{"formula": "Al₂GaAs₃", "sg": "#156", "case": "lattice parameters set to GaAl₂P₃ values", "xc": "PBEsol", "static k value": 11.5}
{"formula": "WNbCN", "sg": "P-6m2", "xc": "PBE", "calculated VBM–CBM gap [eV]": 0.00}
{"formula": "ordered Sn₀.₂₅Ge₀.₇₅O₂", "sg": "#65", "case": "uniaxially strained by -4.5% along [001], zero transverse strain", "xc": "rigid-ion Morse (force field)", "strain energy per atom [meV/atom]": 37.40, "uniaxial normal stress (compression negative) [GPa]": -27.98}
{"formula": "Zn₃HgCdS₅", "sg": "#160", "case": "-2.25% (112̄0) biaxial strain, out-of-plane dimension fixed", "xc": "SevenNet-0 (machine-learned potential)", "strain energy per atom [meV/atom]": 10.49, "half-trace of the in-plane stress tensor (compression negative) [GPa]": -3.441}